DFT results

## K2BF6 (space group Cm), (010) surface, 7.8 Å film
hybrid DFT (HSE06) results
remark: doubtful: it includes the strain energy of another functional's geometry
γ_surf: 0.13 J m-2

## Zr2S3 (space group R-3), Sc substitutional on Zr (Sc_Zr) (site 2 of 3), substitution level 1/16
PET-MAD-S 1.6 (machine-learned potential) results
substitution energy E_sub: -0.82 eV

## Ca5Sr4Ba4 (space group I4/m)
DFT (PBEsol) results
remark: without LO-TO splitting
highest-frequency Γ mode without LO–TO splitting: 124 cm^-1

## Fe2CrV (space group F-43m)
PBEsol+DMFT results
largest lasting magnetic moment of any d shell in the paramagnetic regime: 1.347 μB
max. instantaneous d moment: 2.136 μB

## Sc4SeTe5 (space group C2/m), Bi substitutional on Se (Bi_Se), substitution level 1/4
vdW-DF3-opt1 results
DOS near E_F (about ±0.4 eV): 0.258 states/eV per atom

## MnMoV2, (110) slab, thickness ~8 Å, Co replacing the outermost Mn atoms
hybrid DFT (HSE06) results
remark: doubtful
DOS near E_F (about ±0.2 eV): 0.628 states/eV per atom

## AlNi2Pt3 (space group Cmmm), (010) slab, t_film = 5.8 Å
DFT (r2SCAN) results
remark: doubtful
work function φ: 5.02 eV

## Co5Ru7 (space group P3m1)
hybrid DFT (HSE06) results
remark: not the ground state
DOS near E_F (about ±0.4 eV): 0.523 states/eV per atom
spin polarisation near the Fermi level: 4.81 %
largest single-site spin moment (m_max): 2.281 μB